DFT results

r2SCAN meta-GGA predicts that BaPt(SeO3)2 (C2/m) has a surface energy weighted by Wulff facet area fractions of 0.37 J m-2, a dominant facet family's share of the equilibrium crystal shape (ECS) area of 60 % and a flatness of the Wulff construction of 3.22.
r2SCAN meta-GGA gives B2 LuMg (face: (1 0 0)) a surface energy weighted by Wulff facet area fractions of 1.14 J m-2, a flatness of the Wulff construction of 1, a Wulff shape elongation of 1, an ECS sphericity of 0.96 and a formation energy E<sub>f</sub> of 5 nm NPs of 0.183 eV/atom.